Calculated properties

CuBiF4 (copper bismuth fluoride) (R-3m, rhombohedral), under 5 GPa pressure by r2SCAN meta-GGA → calculated min. direct gap 1.213 eV
Si4CGe3 (Amm2, orthorhombic) by DFT (PBEsol) → a 3.682 Å, unit-cell parameter b 7.516 Å, lattice parameter c 10.57 Å, mass per unit volume 3.887 g/cm3, average nearest-neighbor distance ⟨d_NN⟩ 2.202 Å, minimum distance from C to its nearest neighbors 2.096 Å
ZnSnO2 (zinc tin oxide) (P4mm, tetragonal) by PBE+D3(BJ) → ΔH_f -1.15 eV per atom
PbGe4Se3Te2 (R3m, rhombohedral), (0001)-plane biaxial strain: -1.2% by SevenNet-0 (machine-learned potential) → mean atomic volume 27.3 Å^3/atom